Calculations on H in an interstitial position in GaAs (gallium(III) arsenide) (charge 0, spin 1/2, about C3v symmetry, nucleus: As with 4 Ga at 2.43 to 2.46 Å, 3.63 Å from the atom with the most spin, mean of 3 alike) with HSE06 hybrid DFT (remark: this charge is never the stable one; the isotropic part lacks core polarization; in a test radical the isotropic part was over 25% off the all-electron value) yield a ⁷⁵As isotropic hyperfine coupling constant a$_{iso}$ of 55.8 MHz and a ⁷⁵As anisotropic hyperfine constant b (A∥ = a + 2b) of -1.20 MHz.